DFT results

Formula & Symmetry & Method & Density of states at the Fermi level [states/eV per atom] \\
\hline
NbMoSe3S & P3m1 & DFT (PBEsol) & 0.509 \\
WMoO$_4$ (tungsten molybdenum oxide) & Cmmm, #65 & RPBE & 0.304 \\